First-principles data

A surface Cu atom (bonded to 8 Cu, and to Ti of the adsorbate; level with the adsorbate-free surface's top heavy atom; one of 3 alike) beside the adsorbed product of the step Ti(NMe2)4 → Ti(NMe2)3* + NMe2* on uncovered (100) face of copper (surface coverage 0.99 nm⁻²) was studied in r2SCAN on r2SCAN+rVV10 geometries (remark: the product may have lower forms), where its Cu Bader charge (ground state) equals -0.12 e, its QTAIM charge of Cu in the presence of the core hole, including the hole's charge equals 0.34 e and its CLS_max − CLS_min for Cu 2p3/2 over like atoms (initial state) equals 0.20 eV.